First-principles data

compound & space group & system & functional & result \\
\hline
C₃H₄KN₇O(001) surface & No. 4 & outermost layer H, subsurface HNO & r²SCAN+rVV10 & calculated gap at face 3.44 eV \\
C₁₀H₁₂FeN₆O₂PdS₄(101̄) surface & No. 2 & outermost layer N (out of CHN), subsurface half a layer of H, half a layer of C, H, C, H (out of CHN), HS and O and, on the other side, outermost layer H, subsurface CN (out of CHN), N, 2 H, half a layer of C, 2 C, half a layer of H, H, C, N, CH (out of CHN) and HS & r²SCAN+rVV10 & mean surface energy 0.27 J/m²; mean tensile surface stress averaged over directions 0.0 N/m \\
GeSe₂O₆ & No. 14 & oxygen vacancy, site 4e at 0.28 0.16 0.98, in the growth that favours it most & r²SCAN with HSE06 band edges & formation energy with Fermi level at valence band top (charge +2) -2.29 eV; formation energy with Fermi level at valence band top (charge +1) -0.56 eV; formation energy with Fermi level at valence band top (charge 0) 1.96 eV; formation energy with Fermi level at valence band top (charge -1) 6.56 eV; formation energy with Fermi level at valence band top (charge -2) 11.24 eV \\
SbS₂(310) surface & No. 12 & outermost layer S, subsurface Sb & r²SCAN+rVV10 & surface energy 0.31 J/m2 \\